First-principles data

clean (010) face of orthorhombic NiSi (Pnma, shortest axis b), intact adsorbed O2, surface concentration Γ = 0.89 nm⁻² by r2SCAN on r2SCAN+rVV10 geometries (remark: the thin slab distorts; the surface is metastable, as it has a lower form; at best metastable, as a reacted form is lower) -> work function with the adsorbate 5.21 eV
0.5 ML O(3-fold hollow)/Mo(110)-(2×1), reacted Si(nPr)Cl3 (split into C3H7Cl2Si (on O) and Cl (on Mo)), surface concentration Γ = 0.89 nm⁻² by r2SCAN on r2SCAN+rVV10 geometries (remark: other products may be lower) -> work function with the adsorbate 4.59 eV
bare (110)-oriented tungsten surface, adsorbed atomic F, surface concentration Γ = 0.88 nm⁻² by r2SCAN on r2SCAN+rVV10 geometries -> work function with the adsorbate 4.94 eV
bare (111)-oriented copper surface, reacted AsCl3 (split into As (on Cu) and 3 × Cl (on Cu)), surface concentration Γ = 1.14 nm⁻² by r2SCAN on r2SCAN+rVV10 geometries (remark: other products may be lower) -> work function with the adsorbate 5.29 eV
TiN(111) covered by 2/3 ML O + 1/3 ML OH, both on the N sites that continue the bulk lattice, intact adsorbed benzaldehyde, surface concentration Γ = 1.08 nm⁻² by r2SCAN on r2SCAN+rVV10 geometries (remark: an idealized termination; a bond of the surface opens) -> work function with the adsorbate 4.29 eV
bare (0001)-oriented ruthenium surface, intact adsorbed tricarbonyl(1,3-cyclohexadiene)ruthenium, surface concentration Γ = 0.99 nm⁻² by r2SCAN on r2SCAN+rVV10 geometries (remark: at best metastable, as a reacted form is lower) -> work function with the adsorbate 4.17 eV
clean NiAl(110) slab, intact adsorbed SiI4, surface concentration Γ = 1.08 nm⁻² by r2SCAN on r2SCAN+rVV10 geometries (remark: at best metastable, as a reacted form is lower) -> work function with the adsorbate 4.37 eV
bare (111)-oriented iridium surface, reacted SiHCl3 (split into Cl2Si (on Ir), H (on Ir) and Cl (on Ir)), surface concentration Γ = 0.98 nm⁻² by r2SCAN on r2SCAN+rVV10 geometries (remark: other products may be lower) -> work function with the adsorbate 5.24 eV
clean CoSi2(111) surface with Si–Co–Si trilayer termination, reacted TiCl4 (split into Cl3Ti (on Co and Si) and Cl (on Co and Si)), surface concentration Γ = 0.91 nm⁻² by r2SCAN on r2SCAN+rVV10 geometries (remark: other products may be lower) -> work function with the adsorbate 5.34 eV
bare C54-TiSi2(001), intact adsorbed C2H4, coverage 0.64 per nm² by r2SCAN on r2SCAN+rVV10 geometries (remark: the thin slab distorts; the surface is metastable, as it has a lower form) -> work function with the adsorbate 3.64 eV
bare RuAl(110), intact adsorbed BuSH, coverage 1.00 per nm² by r2SCAN on r2SCAN+rVV10 geometries (remark: at best metastable, as a reacted form is lower) -> work function with the adsorbate 3.63 eV
bare Co(0001), reacted H2S (split into S (on Co) and 2 × H (on Co)), coverage 1.19 per nm² by r2SCAN on r2SCAN+rVV10 geometries (remark: other products may be lower) -> work function with the adsorbate 5.13 eV
bare (111)-oriented rhodium surface, reacted AlHMe2 (split into C2H6Al (on Rh) and H (on Rh)), surface concentration Γ = 1.01 nm⁻² by r2SCAN on r2SCAN+rVV10 geometries (remark: other products may be lower) -> work function with the adsorbate 4.71 eV
clean cubic TaN(100) in a distorted geometry, reacted SiMe3(NMe2) (split into C3H9Si (on N) and C2H6N (on Ta)), surface concentration Γ = 0.65 nm⁻² by r2SCAN on r2SCAN+rVV10 geometries (remark: the thin slab distorts; the surface is metastable, as it has a lower form; other products may be lower) -> work function with the adsorbate 2.91 eV
bare Al(111), intact adsorbed NH3, coverage 0.91 per nm² by r2SCAN on r2SCAN+rVV10 geometries -> work function with the adsorbate 3.29 eV